Calculated properties

monoclinic Rb2YPuSe4 (#10) was studied in r2SCAN+rVV10, where its Pu local moment equals 4.82 Bohr magnetons.
tetragonal Sr2Pt4P3 (#119) was studied in r2SCAN, where its orbital-resolved DOS at E_F for Sr 4d (eV⁻¹ per Sr atom) equals 0.20, its orbital-resolved DOS at E_F for Pt 5d (eV⁻¹ per Pt atom) equals 0.68 and its orbital-resolved DOS at E_F for P 3p (eV⁻¹ per P atom) equals 0.41.
Within r2SCAN+rVV10, triclinic C8H19NO8 (#2) is found to have a N 2p electron count per atom (filled states) of 3.6 and a normalized first moment of the occupied N 2p projected density of states about the VBM of -6.38 eV.
Within r2SCAN+rVV10, the 119Sn Mössbauer spectrum of CrSn3Se6 (R3) is found to have an average Mössbauer isomer shift (IS) referenced to CaSnO3 or SnO2 of 2.77 mm/s.
Within r2SCAN, tetragonal Nd4Si2O7S3 (#141) is found to have a Nd 5d electron count per atom (filled states) of 1.4, a normalized first moment of the occupied Nd 5d projected density of states about the VBM of -3.57 eV, a Si 3p electron count per atom (filled states) of 0.9, a normalized first moment of the occupied Si 3p projected density of states about the VBM of -5.92 eV, an O 2p electron count per atom (filled states) of 5.0 and a normalized first moment of the occupied O 2p projected density of states about the VBM of -4.30 eV.
tetragonal CeTcPO (#129) was studied in r2SCAN, where its average volume per atom equals 16 Å3/atom.
hexagonal Sr3MnN3 (#176) was studied in r2SCAN, where its plasma frequency ω_p equals 1.54 eV, its rms Fermi velocity ⟨v_F²⟩^(1/2) equals 1.93 ×10⁵ m/s, its product of resistivity and mean free path equals 43.1 ×10⁻¹⁶ Ω m², its smallest intraband plasma frequency equals 0.42 eV, its largest intraband plasma frequency equals 2.60 eV and its ρ × λ (best axis) equals 15.3 ×10⁻¹⁶ Ω m².
Within r2SCAN, Ba3Zn4Ga2 (C2/m) is found to have a ρλ along the worst axis of 49.7 ×10⁻¹⁶ Ω m².